Simulation summary

compound	symmetry	method	orientationally averaged effective hole mass (harmonic average) [mₑ]
ZnTiN2	#122	DFT (LDA)	0.906
LuMgPO	R-3m	PBEsol+D3(BJ)	0.590